1. amorphous In-Ga-Zn oxide (In:Ga:Zn = 2:1:3), O atom (neighbours Zn at 1.92 Å (which has 4 O), Zn at 2.00 Å (4 O), Zn at 2.16 Å (4 O), In at 2.16 Å (5 O); 2.33 Å from the defect) at an O vacancy holding one H (charge +1; as H on metal; the missing O was bonded to 3 In and 1 Zn; nearest metals In at 2.0 Å, Zn at 2.3 Å, In at 2.4 Å, In at 2.5 Å and Zn at 2.8 Å): r2SCAN ΔSCF (remark: not checked against measurements; a learned potential made the glass; without the cell's charged background, about 0.2 eV higher per unit of positive charge) core-electron binding energy shift ΔCEBE of O 1s from the O mean in the defect-free film -0.33 eV
2. In$_{2}$O$_{3}$ in the amorphous phase, O atom (neighbours In at 2.00 Å (which has 5 O), In at 2.08 Å (6 O), In at 2.11 Å (5 O)), quenched sample no. 7, free of defects: r2SCAN ΔSCF (remark: not checked against measurements; a learned potential made the glass) core-electron binding energy shift ΔCEBE of O 1s from the O mean in the defect-free film -0.54 eV
3. alpha-Al$_{2}$O$_{3}$ (No. 167), pair made of Al-site C and Al-site Y, charge -1, atom: O with 1 C at 1.47 Å, 2 Al at 1.91 to 2.10 Å and 1 Y at 2.24 Å, 1.5 Å from the defect: PBEsol ΔSCF on r2SCAN geometries (remark: such values missed their lab check) E$_{B}$(O 1s) − E$_{B}$(O 1s, perfect crystal) 0.57 eV
4. clean Cu(111), O atom (bonded to C; O-C 1.16 Å; one of 3 alike) of intact adsorbed Ni(CO)4, surface coverage 1.14 nm⁻²: PBEsol ΔSCF on r2SCAN+rVV10 geometries (remark: not checked against measurements) O 1s BE shift (after adding the work function of the surface without adsorbates, reference: O attached to C in Ni(CO)$_{4}$ vapor) -3.49 eV